Calculated properties

crystal & symmetry & system & method & remark & result \\
\hline
cubic cobalt monosilicide & P2₁3 & Pt_Si & RPBE & not checked against measurements; it's magnetic in only some functionals & relative formation energy of Pt (most stable site = 0) under extreme Co-rich conditions, at which a native defect forms at no energy cost 0.00 eV; relative formation energy of Pt (most stable site = 0) under extreme Si-rich conditions, at which a native defect forms at no energy cost 3.12 eV; relative formation energy of Pt (most stable site = 0) at chemical potentials midway between the two limits 1.40 eV \\
NiSi2 & Fm-3m & Pt on Ni's site & DFT-PBEsol & not checked against measurements; the real crystal may never be dilute in its defects & relative formation energy of Pt (most stable site = 0) under extreme Ni-rich conditions, at which a native defect forms at no energy cost 0.39 eV; relative formation energy of Pt (most stable site = 0) under extreme Si-rich conditions, at which a native defect forms at no energy cost 0.00 eV; relative formation energy of Pt (most stable site = 0) at chemical potentials midway between the two limits 0.00 eV \\
orthorhombic rhodium silicide & Pnma & Pt_Rh & DFT-r2SCAN & not checked against measurements & relative formation energy of Pt (most stable site = 0) under extreme Rh-rich conditions, at which a native defect forms at no energy cost 0.41 eV; relative formation energy of Pt (most stable site = 0) under extreme Si-rich conditions, at which a native defect forms at no energy cost 0.00 eV; relative formation energy of Pt (most stable site = 0) at chemical potentials midway between the two limits 0.00 eV \\
cubic cobalt disilicide & Fm-3m & Ptᵢ & DFT-PBEsol & not checked against measurements & relative formation energy of Pt (most stable site = 0) under extreme Co-rich conditions, at which a native defect forms at no energy cost 1.19 eV; relative formation energy of Pt (most stable site = 0) under extreme Si-rich conditions, at which a native defect forms at no energy cost 2.04 eV; relative formation energy of Pt (most stable site = 0) at chemical potentials midway between the two limits 1.62 eV \\
orthorhombic titanium disilicide & Fddd & Pt_Ti, a < b < c & DFT-PBEsol & not checked against measurements & relative formation energy of Pt (most stable site = 0) under extreme Ti-rich conditions, at which a native defect forms at no energy cost 1.34 eV; relative formation energy of Pt (most stable site = 0) under extreme Si-rich conditions, at which a native defect forms at no energy cost 0.00 eV; relative formation energy of Pt (most stable site = 0) at chemical potentials midway between the two limits 0.00 eV \\
orthorhombic dinickel silicide & Pnma & Pt_Si & DFT-PBEsol & not checked against measurements & relative formation energy of Pt (most stable site = 0) under extreme Ni-rich conditions, at which a native defect forms at no energy cost 0.17 eV; relative formation energy of Pt (most stable site = 0) under extreme Si-rich conditions, at which a native defect forms at no energy cost 3.44 eV; relative formation energy of Pt (most stable site = 0) at chemical potentials midway between the two limits 1.81 eV \\
tetragonal tungsten disilicide & I4/mmm & Pt_W & RPBE & not checked against measurements & relative formation energy of Pt (most stable site = 0) under extreme W-rich conditions, at which a native defect forms at no energy cost 3.70 eV; relative formation energy of Pt (most stable site = 0) under extreme Si-rich conditions, at which a native defect forms at no energy cost 0.00 eV; relative formation energy of Pt (most stable site = 0) at chemical potentials midway between the two limits 0.06 eV \\
NbSi2 & P6222 & Pt on Si's site & RPBE & not checked against measurements & relative formation energy of Pt (most stable site = 0) under extreme Nb-rich conditions, at which a native defect forms at no energy cost 0.00 eV; relative formation energy of Pt (most stable site = 0) under extreme Si-rich conditions, at which a native defect forms at no energy cost 3.42 eV; relative formation energy of Pt (most stable site = 0) at chemical potentials midway between the two limits 0.28 eV \\